Simulation summary

compound; system; functional; min. WBO(Mn–O_phosphoryl); maximum Wiberg bond index between Mn and ligand phosphoryl O; bond order between manganese and coordinated OH⁻ from Wiberg analysis; min. Mn–O(aqua) Wiberg bond order (WBO); largest Wiberg index between manganese and any aqua ligand
[Mn(C2H5O7P2)(OH)(H2O)3]⁻ in aqueous solution; "octahedral, quintet, ligand bound by 2 phosphoryl O, protonated at alcohol O and phosphoryl O; ligand, in any protonation state: 1-hydroxyethane-1,1-diphosphonate"; ωB97M-V/SMD//B3LYP-D4 with no outer waters; 0.35; 0.43; 0.65; 0.16; 0.22